vanadium(II) sulfide (VS) (space group P6_3/mmc), start: r²SCAN by spin-polarised G0W0@r2SCAN => energy of the lowest unoccupied d state above the CBM (G0W0 from r2SCAN) 0.00 eV